Simulation summary

r2SCAN+D3(BJ) gives 2H β-gallium(II) selenide (+2% biaxial strain parallel to (10-10)) a minimum optical phonon frequency ω<sub>min</sub> at the Γ point (imaginary modes negative) of 13.57 cm-1.

r2SCAN+D3(BJ) gives NaO2Cl [C2/c] (+0.5% uniaxial strain along [001]) a minimum optical phonon frequency ω<sub>min</sub> at the Γ point (imaginary modes negative) of 81.92 cm-1, an average high-frequency dielectric constant of 2.598 and a directionally averaged long-wavelength refractive index of 1.612.